When LaY₅Sc₂ in Pbam is calculated with r2SCAN, the average Bader charge of La is -0.34 e, the average Bader charge of Y is 0.21 e and the average Bader charge of Sc is -0.21 e.
We ran r²SCAN+SOC on Rb4Th2(P2Se6)3 in P-1 and found that its valence-band spin splitting is 0.00 meV, its valence-band spin-splitting constant is 0.00 eV Å, its conduction band spin-splitting energy is 0.00 meV and its linear spin-splitting coefficient of the conduction band is 0.00 eV Å.
When Rb3MnNp2Te6 in C2/m is calculated with r²SCAN+rVV10, the magnitude of the Mn spin magnetic moment with spin-orbit coupling is 4.52 Bohr magnetons, the magnitude of the Np spin magnetic moment with spin-orbit coupling is 3.48 Bohr magnetons and the net spin magnetisation including spin-orbit coupling is 11.77 μB per formula unit.
When LaPtGe in I4₁md is calculated with r2SCAN, the R at λ = 450 nm is 38 %, the R at λ = 550 nm is 37 %, the R at λ = 633 nm is 50 % and the R at λ = 650 nm is 51 %.
When CaSn₃Te₄ in Cmmm is calculated with r²SCAN+rVV10, the band center ε_5p − E_VBM of occupied Te states is -3.03 eV.
We ran r²SCAN+rVV10 on LiTlPaTe₃ in P2₁/m and found that its electron DOS mass mde is 5.1 m_e, its conduction-band effective DOS at 300 K is 2.9e+20 per cm³, its energy distance to the next-lowest conduction band with the same spin orientation is 0.03 eV, its hole DOS mass mdh is 20 m_e, its hole effective density of states (Nv) at 300 K is 2.2e+21 per cm³ and its spacing between the uppermost valence band and the next one of like spin is 0.04 eV.
When AgPd₃Cl₈ in C2/m is calculated with r²SCAN+rVV10 shifted to the HSE06 gap, the refractive index along the b axis at 589 nm is 1.05, the principal refractive index at 589 nm (22° from a) is 1.72 and the refractive index (589 nm, 47° from c) is 2.04.
When Ba₂EuRuO₆ in C2/m is calculated with r2SCAN, the V/N is 14.9 Å³ per atom.
When Cr₂CoRu in Immm is calculated with r2SCAN, the nearest-neighbour bond length d(Co–Ru) is 2.54 Å and the dNN(Cr–Cr) is 2.54 Å.
When NiPS3 in R-3 is calculated with r²SCAN+rVV10, the nearest-neighbour bond length d(P–S) is 2.04 Å and the nearest-neighbour bond length d(Ni–S) is 2.44 Å.
We ran r2SCAN on CaAm₂(BO₃)₂ in C2/m and found that its μ0M is 1.18 T and its spin polarization at the Fermi level is 100 %.
When Zr₂WPt in P4/mmm is calculated with r2SCAN, the calculated band gap is 0.00 eV.
We ran r²SCAN+U on RbFeF₃ in Cmmm and found that its magnetization M is 0.00 μB per atom. When RbFeF3 (phase not stated) is measured, the saturation moment per atom is 0.103 μB (1.46 K, weak spontaneous moment).
We ran r²SCAN+rVV10 on C14H17ClN2 in P-1 and found that its bulk modulus B is 14 GPa.
We ran r²SCAN+SOC on Tl₂TeF in C2/m and found that its valence-band spin splitting is 0.00 meV, its valence-band spin-splitting constant is 0.00 eV Å, its conduction band spin-splitting energy is 0.00 meV and its linear spin-splitting coefficient of the conduction band is 0.00 eV Å.
When Sm₃CoGaS₇ in P6₃ is calculated with r2SCAN, the Vzz at the Co nucleus is -9.81 ×10²¹ V/m², the Co-site field-gradient asymmetry parameter is 0.33, the magnitude of e²qQ/h at the Co site is 99.6 MHz, the highest NQR transition frequency for Co is 21.1 MHz, the Vzz at the Ga nucleus is -0.27 ×10²¹ V/m² and the Ga-site field-gradient asymmetry parameter is 0.22.